When Fr2AsOF5 (space group I4mm) is calculated with PET-MAD-S 1.6 (machine-learned potential), the bulk modulus is 23 GPa.
When rhombohedral Nb4 V1 (space group R-3m) is calculated with PET-OMAD-S (machine-learned potential), the bulk modulus is 148 GPa.
When tetragonal In1 Pd7 (space group I4/mmm) is calculated with PET-MAD-S 1.6 (machine-learned potential), the bulk modulus is 157 GPa.
We ran MACE-MPA-0 (machine-learned potential) on monoclinic Cu3 Ga1 Y2 (space group Cm) and found that its bulk modulus is 74 GPa.